Simulation summary

the orthorhombic BaRhIn2 (001) surface (Cmcm) (12.0-Å-thick slab) was studied in rMS-RPBEl (remark: doubtful: it includes the strain energy of another functional's geometry), where its surface energy equals 0.75 J/m2. the tetragonal TiNiAg (110) surface (I4mm) (8.9-Å-thick slab) was studied in MACE-MPA-0 (machine-learned potential), where its surface energy equals 1.40 J/m2. Within DFT-r2SCAN, the monoclinic Nb2NiGe2 (100) surface (C2/m) (17.1-Å-thick slab) is found to have a surface energy of 1.88 J/m2. Within DFT-HSE06, the orthorhombic MgLa2 (001) surface (Cmcm) (11.4-Å-thick slab) (remark: doubtful: it includes the strain energy of another functional's geometry) is found to have a surface energy of 0.78 J/m2.